Q: What does r2SCAN meta-GGA give for ZnIr2Si [P4/mmm]?
A: The ⟨ε_2^inter⟩ (800–2500 nm) is 21.